| compound | system | functional | remark | net reaction energy of the Br impact, relaxed slab with Br and all ejecta at rest, against the untouched slab and free projectile [eV] |
|---|---|---|---|---|
| bare Si(100), with buckled dimers (p(2×2)) | one impact of a neutral 25 eV Br atom, incident along the normal, on a line that passes 1.79 Å from Si at the top and 0.84 Å from Si 1.4 Å below the top, slab at 0 K | DFT (r2SCAN) | not checked against measurements; a longer run might end differently; one trajectory, not a mean | -1.44 |